Computed values

HfPt$_{2}$ (space group I4/mmm, No. 139) / AM05 (remark: doubtful: it includes the strain energy of another functional's geometry) / formation energy -1.02 eV/atom
NaInSnF6 (space group P312) / HSE06 (remark: doubtful: it includes the strain energy of another functional's geometry) / formation energy -2.52 eV/atom
ordered In$_{0.8}$Ga$_{0.2}$As$_{0.6}$P$_{0.4}$ (space group Imm2, No. 44) / PBEsol / formation energy -0.03 eV/atom
YInCO (space group P6$_{3}$mc, No. 186) / PBEsol / formation energy -1.18 eV/atom
C$_{24}$H$_{15}$F$_{6}$O$_{8}$SbS$_{8}$ (space group P$\bar{1}$, No. 2) / r2SCAN+D3(BJ) / formation energy -0.49 eV/atom
Ni2Ge (space group P-62m) / r2SCAN / formation energy -0.28 eV/atom [experiment: Ni2Ge (Pnma): formation enthalpy = -0.3804 eV/atom]
ScCsMo$_{2}$O$_{8}$ (space group P$\bar{3}$m1, No. 164) / HSE06 / formation energy -2.50 eV/atom
Mg$_{3}$SiO (space group Pm$\bar{3}$m, No. 221) / PBEsol / formation energy -1.07 eV/atom